Calculated properties

Within r2SCAN, trigonal Ca3Se2Te (space group P-3m1, No. 164) (remark: without LO-TO splitting) is found to have a highest zone-center phonon frequency of 248 cm⁻¹.
Within HSE12s, cubic AlO6RuSr2 (space group Fm-3m, No. 225) (+1% (001) biaxial strain) (remark: not the ground state) is found to have a net magnetic moment of 0.30 μB per atom.
KRbMg3GeP4 (space group P2) (-2.4% uniaxial strain along [001]) was studied in PET-MAD-S 1.6+D3(BJ) (machine-learned potential), where its volume equals 24.1 Å³ per atom.
Within r2SCAN, tetragonal Al3Ru4Ta (space group P4/mmm, No. 123) is found to have a density of states within about 0.2 eV of the Fermi level of 0.512 states/eV per atom.